Simulation summary

gaseous RuCpCl(CO) (name: carbonylchloro(cyclopentadienyl)ruthenium) was studied in binary-encounter-Bethe (BEB) theory on Hartree-Fock orbitals with an ωB97M-V threshold (remark: not checked against measurements; Hartree-Fock's electronic state may differ from DFT's), where its maximum total electron-impact ionization cross section equals 20.7 Å² and its electron energy at the peak of the ionisation cross section equals 79 eV.
gaseous CFBr (name: bromofluoromethylene) was studied in binary-encounter-Bethe (BEB) theory on Hartree-Fock orbitals with an ωB97M-V threshold (remark: not checked against measurements), where its maximum total electron-impact ionization cross section equals 6.32 Å² and its electron energy at the peak of the ionisation cross section equals 78 eV.
Within binary-encounter-Bethe (BEB) theory on Hartree-Fock orbitals with an ωB97M-V threshold, gaseous MnO (name: manganese monoxide) (remark: not checked against measurements; its ionization threshold is unsure; Hartree-Fock's electronic state may differ from DFT's) is found to have a maximum total electron-impact ionization cross section of 4.62 Å² and an electron energy at the peak of the ionisation cross section of 87 eV.
Within binary-encounter-Bethe (BEB) theory on Hartree-Fock orbitals with an ωB97M-V threshold, gaseous SiH3(nPr) (name: propylsilane) (remark: not checked against measurements) is found to have a maximum total electron-impact ionization cross section of 12.4 Å² and an electron energy at the peak of the ionisation cross section of 70 eV.
gaseous NiCl(OH) (name: chloro(hydroxo)nickel) was studied in binary-encounter-Bethe (BEB) theory on Hartree-Fock orbitals with an ωB97M-V threshold (remark: not checked against measurements; Hartree-Fock's electronic state may differ from DFT's), where its maximum total electron-impact ionization cross section equals 7.70 Å² and its electron energy at the peak of the ionisation cross section equals 84 eV.
Within binary-encounter-Bethe (BEB) theory on Hartree-Fock orbitals with an ωB97M-V threshold, gaseous HfF(NMe2)2 (name: bis(dimethylamido)fluorohafnium) (remark: not checked against measurements; Hartree-Fock's electronic state may differ from DFT's) is found to have a maximum total electron-impact ionization cross section of 20.4 Å² and an electron energy at the peak of the ionisation cross section of 78 eV.
Within binary-encounter-Bethe (BEB) theory on Hartree-Fock orbitals with an ωB97M-V threshold, gaseous GaH(OH) (name: hydrido(hydroxo)gallium) (remark: not checked against measurements) is found to have a maximum total electron-impact ionization cross section of 5.26 Å² and an electron energy at the peak of the ionisation cross section of 81 eV.
Within binary-encounter-Bethe (BEB) theory on Hartree-Fock orbitals with an ωB97M-V threshold, gaseous CoCl2(OH) (name: dichloro(hydroxo)cobalt) (remark: not checked against measurements; Hartree-Fock's electronic state may differ from DFT's) is found to have a maximum total electron-impact ionization cross section of 10.0 Å² and an electron energy at the peak of the ionisation cross section of 80 eV.
Within binary-encounter-Bethe (BEB) theory on Hartree-Fock orbitals with an ωB97M-V threshold, gaseous AlMe(OSiH3) (name: methyl(siloxo)aluminium) (remark: not checked against measurements) is found to have a maximum total electron-impact ionization cross section of 11.4 Å² and an electron energy at the peak of the ionisation cross section of 68 eV.
gaseous SnCl2(NH3) (name: amminedichlorotin) was studied in binary-encounter-Bethe (BEB) theory on Hartree-Fock orbitals with an ωB97M-V threshold (remark: not checked against measurements), where its maximum total electron-impact ionization cross section equals 13.5 Å² and its electron energy at the peak of the ionisation cross section equals 65 eV.
Within binary-encounter-Bethe (BEB) theory on Hartree-Fock orbitals with an ωB97M-V threshold, gaseous Hf(NEtMe)2 (name: bis(ethylmethylamido)hafnium) (remark: not checked against measurements; Hartree-Fock's electronic state may differ from DFT's) is found to have a maximum total electron-impact ionization cross section of 26.2 Å² and an electron energy at the peak of the ionisation cross section of 70 eV.
gaseous Ru(O2CH)3 (name: tris(formato)ruthenium) was studied in binary-encounter-Bethe (BEB) theory on Hartree-Fock orbitals with an ωB97M-V threshold (remark: not checked against measurements; its ionization threshold is unsure; Hartree-Fock's electronic state may differ from DFT's), where its maximum total electron-impact ionization cross section equals 17.0 Å² and its electron energy at the peak of the ionisation cross section equals 99 eV.
gaseous SnMeBr (name: bromo(methyl)tin) was studied in binary-encounter-Bethe (BEB) theory on Hartree-Fock orbitals with an ωB97M-V threshold (remark: not checked against measurements), where its maximum total electron-impact ionization cross section equals 11.6 Å² and its electron energy at the peak of the ionisation cross section equals 58 eV.
Within binary-encounter-Bethe (BEB) theory on Hartree-Fock orbitals with an ωB97M-V threshold, gaseous CrOBr2 (name: dibromooxochromium) (remark: not checked against measurements; its ionization threshold is unsure; Hartree-Fock's electronic state may differ from DFT's) is found to have a maximum total electron-impact ionization cross section of 11.6 Å² and an electron energy at the peak of the ionisation cross section of 70 eV.
Within binary-encounter-Bethe (BEB) theory on Hartree-Fock orbitals with an ωB97M-V threshold, gaseous RhCl(CO)2 (name: dicarbonylchlororhodium) (remark: not checked against measurements; Hartree-Fock's electronic state may differ from DFT's) is found to have a maximum total electron-impact ionization cross section of 12.9 Å² and an electron energy at the peak of the ionisation cross section of 86 eV.
gaseous SiHMe(OEt) (name: ethoxohydrido(methyl)silicon) was studied in binary-encounter-Bethe (BEB) theory on Hartree-Fock orbitals with an ωB97M-V threshold (remark: not checked against measurements), where its maximum total electron-impact ionization cross section equals 13.2 Å² and its electron energy at the peak of the ionisation cross section equals 74 eV.
Within binary-encounter-Bethe (BEB) theory on Hartree-Fock orbitals with an ωB97M-V threshold, gaseous VF (name: vanadium monofluoride) (remark: not checked against measurements; Hartree-Fock's electronic state may differ from DFT's) is found to have a maximum total electron-impact ionization cross section of 4.83 Å² and an electron energy at the peak of the ionisation cross section of 82 eV.
Within binary-encounter-Bethe (BEB) theory on Hartree-Fock orbitals with an ωB97M-V threshold, gaseous TaCl3Br2 (name: dibromotrichlorotantalum) (remark: not checked against measurements; Hartree-Fock's electronic state may differ from DFT's) is found to have a maximum total electron-impact ionization cross section of 19.7 Å² and an electron energy at the peak of the ionisation cross section of 70 eV.
Within binary-encounter-Bethe (BEB) theory on Hartree-Fock orbitals with an ωB97M-V threshold, gaseous LaI3 (name: lanthanum triiodide) (remark: not checked against measurements; Hartree-Fock's electronic state may differ from DFT's) is found to have a maximum total electron-impact ionization cross section of 20.6 Å² and an electron energy at the peak of the ionisation cross section of 54 eV.
Within binary-encounter-Bethe (BEB) theory on Hartree-Fock orbitals with an ωB97M-V threshold, gaseous 2-C4F8 (name: (E)-octafluoro-2-butene) is found to have a maximum total electron-impact ionization cross section of 12.4 Å².
gaseous RuH(CO) (name: carbonylhydridoruthenium) was studied in binary-encounter-Bethe (BEB) theory on Hartree-Fock orbitals with an ωB97M-V threshold (remark: not checked against measurements; Hartree-Fock's electronic state may differ from DFT's), where its maximum total electron-impact ionization cross section equals 9.27 Å² and its electron energy at the peak of the ionisation cross section equals 78 eV.
gaseous CaF (name: calcium monofluoride) was studied in binary-encounter-Bethe (BEB) theory on Hartree-Fock orbitals with an ωB97M-V threshold (remark: not checked against measurements), where its maximum total electron-impact ionization cross section equals 5.25 Å² and its electron energy at the peak of the ionisation cross section equals 43 eV.
Within binary-encounter-Bethe (BEB) theory on Hartree-Fock orbitals with an ωB97M-V threshold, gaseous TaH4 (name: tantalum tetrahydride) (remark: not checked against measurements; Hartree-Fock's electronic state may differ from DFT's) is found to have a maximum total electron-impact ionization cross section of 7.04 Å² and an electron energy at the peak of the ionisation cross section of 62 eV.
gaseous Co(PF3)3 (name: tris(trifluorophosphine)cobalt) was studied in binary-encounter-Bethe (BEB) theory on Hartree-Fock orbitals with an ωB97M-V threshold (remark: not checked against measurements; Hartree-Fock's electronic state may differ from DFT's), where its maximum total electron-impact ionization cross section equals 17.4 Å² and its electron energy at the peak of the ionisation cross section equals 118 eV.
Within binary-encounter-Bethe (BEB) theory on Hartree-Fock orbitals with an ωB97M-V threshold, gaseous Sb(SiH3)2 (name: bis(silyl)antimony) (remark: not checked against measurements) is found to have a maximum total electron-impact ionization cross section of 14.0 Å² and an electron energy at the peak of the ionisation cross section of 54 eV.
Within binary-encounter-Bethe (BEB) theory on Hartree-Fock orbitals with an ωB97M-V threshold, gaseous ScI (name: scandium monoiodide) (remark: not checked against measurements; Hartree-Fock's electronic state may differ from DFT's; a ground state's spin is unsure) is found to have a maximum total electron-impact ionization cross section of 10.7 Å² and an electron energy at the peak of the ionisation cross section of 47 eV.
Within binary-encounter-Bethe (BEB) theory on Hartree-Fock orbitals with an ωB97M-V threshold, gaseous Cu(OEt) (name: ethoxocopper) (remark: not checked against measurements; Hartree-Fock's electronic state may differ from DFT's) is found to have a maximum total electron-impact ionization cross section of 10.2 Å² and an electron energy at the peak of the ionisation cross section of 97 eV.
Within binary-encounter-Bethe (BEB) theory on Hartree-Fock orbitals with an ωB97M-V threshold, gaseous Rh(cod) (name: (1,5-cyclooctadiene)rhodium) (remark: not checked against measurements; Hartree-Fock's electronic state may differ from DFT's) is found to have a maximum total electron-impact ionization cross section of 26.3 Å² and an electron energy at the peak of the ionisation cross section of 74 eV.
gaseous GeH(OMe) (name: hydrido(methoxo)germanium) was studied in binary-encounter-Bethe (BEB) theory on Hartree-Fock orbitals with an ωB97M-V threshold (remark: not checked against measurements), where its maximum total electron-impact ionization cross section equals 8.16 Å² and its electron energy at the peak of the ionisation cross section equals 70 eV.
Within binary-encounter-Bethe (BEB) theory on Hartree-Fock orbitals with an ωB97M-V threshold, gaseous GeMe3(NEtMe) (name: (ethylmethylamino)trimethylgermane) (remark: not checked against measurements) is found to have a maximum total electron-impact ionization cross section of 22.6 Å² and an electron energy at the peak of the ionisation cross section of 73 eV.
Within binary-encounter-Bethe (BEB) theory on Hartree-Fock orbitals with an ωB97M-V threshold, gaseous MoCp2(OMe)2 (name: bis(cyclopentadienyl)dimethoxomolybdenum) (remark: not checked against measurements; Hartree-Fock's electronic state may differ from DFT's) is found to have a maximum total electron-impact ionization cross section of 35.6 Å² and an electron energy at the peak of the ionisation cross section of 77 eV.
Within binary-encounter-Bethe (BEB) theory on Hartree-Fock orbitals with an ωB97M-V threshold, gaseous GeH2(iBu) (name: dihydrido(isobutyl)germanium) (remark: not checked against measurements) is found to have a maximum total electron-impact ionization cross section of 15.0 Å² and an electron energy at the peak of the ionisation cross section of 69 eV.